Calculated properties

Crystal	Symmetry	Functional	Result
Ce₂Ni₂₁B₆	No. 225	r²SCAN	interband ε2 (0.5 eV) 71; interband ε2 (0.75 eV) 61; interband ε2 (1 eV) 44; interband ε2 (1.25 eV) 44; interband ε2 (1.5 eV) 30; interband ε2 (2 eV) 19
Ca2Pd5In	I4/mmm	r²SCAN	nearest neighbours (Ca–Pd) 2.88 Å; nearest neighbours (Pd–In) 2.88 Å; nearest neighbours (Pd–Pd) 2.88 Å
Ag₂BeGeS₄	No. 82	r²SCAN	elastic constant (C16) -0.1 GPa
alpha-NaVO₃	-	r²SCAN	electron mass (along c) 6.2 m_e; electron mass (along b) 48 m_e
Ti₂FeNiPt₂Al₂	No. 115	r²SCAN	resistivity times mean free path along worst axis 15.5 ×10⁻¹⁶ Ω m²
CaIn3Ga	C2/m	r²SCAN	electrons per atom (filled shells, Ga 4p) 2.3; band centre from the Fermi level (filled shells, Ga 4p) -3.18 eV
RaOs₂F₁₂	No. 2	r2SCAN+rVV10	energy above hull 0.0 meV/atom; cohesive energy 4.48 eV/atom; density 6.52 g/cm³; formation energy with spin-orbit coupling -2.513 eV/atom
MgGa2TiO6	R3	r²SCAN	electrons per atom (filled shells, Ga 4s) 0.5; band centre from the valence band top (filled shells, Ga 4s) -5.51 eV; electrons per atom (filled shells, Ga 4p) 0.7; band centre from the valence band top (filled shells, Ga 4p) -3.47 eV; electrons per atom (filled shells, Ti 3d) 1.9; band centre from the valence band top (filled shells, Ti 3d) -2.88 eV